Computed values

Compound & Case & Functional & Remark & Ti 2p3/2 core-level shift with respect to the substrate line [eV] & Ti 2p3/2 XPS shift due to initial-state effects, measured from the substrate's own peak [eV] & Final-state relaxation term in BE(Ti 2p3/2) − BE(substrate Ti 2p3/2) [eV] \\
\hline
bare (100) face of TiN & surface Ti atom (bonded to 5 N, and to S of the adsorbate; level with the adsorbate-free surface's top heavy atom) beside intact adsorbed COS, adsorbed at a surface density of 0.86 × 10¹⁴ per cm² & r2SCAN ΔSCF on r2SCAN+rVV10 geometries & its lab check passed, but had no case like this & 0.12 & 0.21 & -0.09 \\
hydroxylated (001) surface of anatase TiO$_{2}$ with 4.7 terminal OH groups per nm² & surface Ti atom (bonded to 5 O, and to Cl of the adsorbate; 1.6 Å below the adsorbate-free surface's top heavy atom; one of 2 alike) beside intact adsorbed SiHCl3, adsorbed at a surface density of 0.78 × 10¹⁴ per cm² & r2SCAN ΔSCF on r2SCAN+rVV10 geometries & its lab check passed, but had no case like this; the real surface's full reconstruction is left out; less sure for a transition metal in a compound & -0.04 & -0.11 & 0.07 \\